Computed values

Task: estimate the r2SCAN result for PbK6GeSe6 (space group Cm).
Answer: mean distance from Ge to its 4 nearest neighbours 2.433 Å and mean distance from Pb to its 4 nearest neighbours 2.663 Å

Task: estimate the PBEsol result for Si5C3SnGe (space group Cm).
Answer: mean distance from Ge to its 4 nearest neighbours 2.510 Å and mean distance from Sn to its 4 nearest neighbours 2.696 Å

Task: estimate the r2SCAN+rVV10 result for Ga4Si3GeTe4 (space group Cm).
Answer: mean distance from Ge to its 4 nearest neighbours 2.438 Å and mean distance from Si to its 4 nearest neighbours 2.410 Å

Q: What does r2SCAN give for ordered MgGeP0.5Sb1.5 (space group C2)?
A: The mean distance from Ge to its 4 nearest neighbours is 2.576 Å.

Task: estimate the r2SCAN result for GeCSi6 (space group Pm).
Answer: mean distance from Ge to its 4 nearest neighbours 2.295 Å and mean distance from C to its 4 nearest neighbours 2.047 Å

Task: estimate the PBEsol result for ordered BaSi0.25Ge0.75O3 (space group P1).
Answer: mean distance from Ge to its 4 nearest neighbours 1.773 Å

Task: estimate the r2SCAN result for Ge2N2O (space group Cc).
Answer: mean distance from Ge to its 4 nearest neighbours 1.818 Å

Q: What does HSE06 give for AlGe3C3N (space group Pm)?
A: The mean distance from Ge to its 4 nearest neighbours is 1.954 Å.

Q: What does r2SCAN give for TiGeN2O (space group Cc)?
A: The mean distance from Ge to its 4 nearest neighbours is 1.816 Å and the mean distance from Ti to its 4 nearest neighbours is 1.885 Å.

Q: What does HSE06 give for ordered Sn0.75Ge0.25S2 (space group P1)?
A: The mean distance from Ge to its 4 nearest neighbours is 2.222 Å.

Task: estimate the r2SCAN result for ordered MgSi0.5Ge0.5P0.5Sb1.5 (space group P1).
Answer: mean distance from Ge to its 4 nearest neighbours 2.578 Å

Q: What does r2SCAN give for ordered SrNiSi0.5Ge2.5 (space group Amm2)?
A: The mean distance from Ge to its 4 nearest neighbours is 2.564 Å.